According to vdW-DF-cx, the (10-10) surface plane of trigonal Cd3 Mg1 S6 Zn2 (P31m) (17.9-Å-thick slab) has a VBM depth below vacuum of 6.1 eV.
According to BLYP, the (001) surface of epsilon-Ti2N (P42/mnm) (7.5 Å film) has a vacuum work function of 2.3 eV.
According to PBEsol, a Mo_Al center in chalcopyrite AgAlTe2 (1 of 8 replaced) (remark: doubtful) has a calculated largest gap near E_F of 0.300 eV. Experimentally, undoped AgAlTe2 (chalcopyrite, I-42d) has a band gap of 2.27 eV (direct).
According to PBEsol, a Cu_Pt center in fluorite-type PtSn2 (Fm-3m) (Cu doping level: 25%) (remark: doubtful) has an electronic density of states near the Fermi level (within about 0.4 eV) of 0.401 states/eV per atom.
According to SOGGA, tetragonal Ag3 Au1 La2 Y6 (I4mm) has a formation energy per atom of -0.3 eV/atom.
At the HSE06 level, CdSiSb2 (I-42d) shows a lattice parameter a of 6.341 Å, a unit cell dimension c of 12.04 Å, a ρ_calc of 5.271 g cm⁻³, a mean nearest-neighbour (NN) spacing of 2.648 Å and a minimum distance between any two atoms of 2.591 Å.
According to PBEsol, the (110) surface plane of tetragonal Al3 Fe1 Sc4 (P4/mmm) (11.3-Å-thick slab) has a calculated VBM–CBM gap of 0.0 eV.
At the PBEsol level, a (100) film of Cu1 Ir2 Nb1 (~8 Å thick ({110} of the parent tetragonal lattice), outermost Cu replaced by Zn) shows an electronic density of states near the Fermi level (within about 0.2 eV) of 0.935 states/eV per atom.
According to LDA, cubic Fe4 Ge3 Si1 (Im-3m) (remark: doubtful: it includes the strain energy of another functional's geometry) has a formation energy per atom of -0.3 eV/atom.
According to r2SCAN+D3(BJ)-ATM, monoclinic Ba1 Na1 O7 Sc1 Si2 (P2_1/m) has a formation energy per atom of -3.2 eV/atom.
At the r²SCAN level, an Y_Ag center in phi-AgIn2 (Y doping level: 25%) shows an electronic density of states near the Fermi level (within about 0.4 eV) of 0.399 states/eV per atom.
At the PBEsol level, P substituting for S in spinel CdCr2S4 (Fd-3m) (12.5% P) shows a calculated HOMO-LUMO gap of 0.000 eV.
At the HSE06 level, an In_Ge center (site 2 of 5) in monoclinic Ge5 Se3 Sn1 Te3 (Cm) (In doping level: 10%) shows a calculated largest gap near E_F of 0.320 eV and a calculated HOMO-LUMO gap of 0.000 eV.
At the r²SCAN level, tetragonal Bi4 Sc5 Sn1 (I4/m) shows a volume per atom of 27 A^3/atom.
At the PET-OMAD-S (machine-learned potential) level, monoclinic Ge2 Si4 Ta1 Ti2 (C2) shows a volume per atom of 14 A^3/atom.
According to v2-sregTM, the (100) surface plane of monoclinic C5 Nb2 Ti3 (C2/m) (13.3-Å-thick slab) has a vacuum work function of 3.9 eV.
According to HSE06, Cd substituting for Ga in In3Ga2AlSb6 (P-4m2) (1 in 4) has a calculated largest gap near E_F of 0.358 eV and a calculated HOMO-LUMO gap of 0.000 eV.
According to DD-RSH-CAM, an In_Ti center in tetragonal Mg2 O6 Ti1 Zr1 (P4mm) (1 of 4 replaced) (remark: doubtful: the run may have ended in a false, metastable or unconverged electronic or spin state) has a calculated largest gap near E_F of 5.660 eV and a calculated HOMO-LUMO gap of 0.000 eV.
According to HSE06, monoclinic Al3 As5 Ga2 (C2) has a calculated largest gap near E_F of 2.079 eV and a calculated HOMO-LUMO gap of 2.079 eV.
At the r2SCAN+SOC level, a Rh_Bi⁰ center (site 3 of 4) in tetragonal Bi8 Rh3 Y4 (P-4m2) (calculated in a cell of 30 atoms) shows an electronic density of states near the Fermi level (within about 0.4 eV) of 0.693 states/eV per atom.
According to PBEsol, a neutral Cl vacancy in AmOCl (P4/nmm) (24-atom cell) (remark: doubtful) has an electronic density of states near the Fermi level (within about 0.4 eV) of 1.397 states/eV per atom and a spin polarization ratio near the Fermi energy of 100 %.
At the HSE06 level, the (11-20) surface plane of hexagonal C1 Sc1 Te1 Y1 (P6_3mc) (3.7-Å-thick slab) shows a calculated direct band gap of 2.323 eV.
At the r²SCAN level, the (001) surface plane of monoclinic Co1 Fe2 Pt3 (P2/m) (13.0-Å-thick slab) shows an electronic density of states near the Fermi level (within about 0.2 eV) of 0.720 states/eV per atom, a spin polarization ratio near the Fermi energy of -59.25 % and a maximum local spin moment of 3.433 Bohr magnetons.
According to WC, F substituting for O (3-fold site) in Hf3TiO8 (P-43m) (1 in 16) has a net spin magnetic moment per cell of 1 Bohr magnetons and a maximum local spin moment of 0.453 Bohr magnetons.